cubic YMgCuGa (#216) | r2SCAN | R(450 nm): 54 % | R(550 nm): 45 % | R(633 nm): 48 % | R(650 nm): 48 %
Ba2RuPtGa6 (R-3m) | r2SCAN | R(450 nm): 50 % | R(550 nm): 49 % | R(633 nm): 51 % | R(650 nm): 51 %
orthorhombic IrAu₂Zn₃ (#65) | r2SCAN | R(450 nm): 50 % | R(550 nm): 59 % | R(633 nm): 65 % | R(650 nm): 66 %
monoclinic V₃Se₄ (#12) | r2SCAN | R(450 nm): 34 % | R(550 nm): 33 % | R(633 nm): 33 % | R(650 nm): 32 %
trigonal Sc₃ZrSn₂C₂ (#156) | r2SCAN | R(450 nm): 45 % | R(550 nm): 53 % | R(633 nm): 54 % | R(650 nm): 54 %
orthorhombic Hf₂Ni₂Si₃ (#63) | r2SCAN | R(450 nm): 47 % | R(550 nm): 53 % | R(633 nm): 54 % | R(650 nm): 54 %
orthorhombic Mg₆Au₅ (#71) | r2SCAN | R(450 nm): 81 % | R(550 nm): 81 % | R(633 nm): 80 % | R(650 nm): 81 %
orthorhombic AcPt₂Pb (#51) | r2SCAN | R(450 nm): 48 % | R(550 nm): 52 % | R(633 nm): 59 % | R(650 nm): 59 %
cubic V₆AuGa (#200) | r2SCAN | R(450 nm): 57 % | R(550 nm): 60 % | R(633 nm): 59 % | R(650 nm): 59 %
PdAu15 (P-6m2) | r2SCAN | R(450 nm): 51 % | R(550 nm): 55 % | R(633 nm): 69 % | R(650 nm): 73 %
V3Al (P4/mmm) | r2SCAN | R(450 nm): 54 % | R(550 nm): 55 % | R(633 nm): 56 % | R(650 nm): 57 %
orthorhombic Cu₆ZnIn (#25) | r2SCAN | R(450 nm): 51 % | R(550 nm): 79 % | R(633 nm): 90 % | R(650 nm): 90 %
tetragonal Ru₂NbAl (#123) | r2SCAN | R(450 nm): 58 % | R(550 nm): 57 % | R(633 nm): 53 % | R(650 nm): 53 %
Sr2Zn15Ga2 (R-3m) | r2SCAN | R(450 nm): 74 % | R(550 nm): 72 % | R(633 nm): 71 % | R(650 nm): 70 %
MgNi2In2 (P21/m) | r2SCAN | R(450 nm): 47 % | R(550 nm): 46 % | R(633 nm): 43 % | R(650 nm): 43 %
orthorhombic LaPt₄Zn (#65) | r2SCAN | R(450 nm): 56 % | R(550 nm): 57 % | R(633 nm): 57 % | R(650 nm): 57 %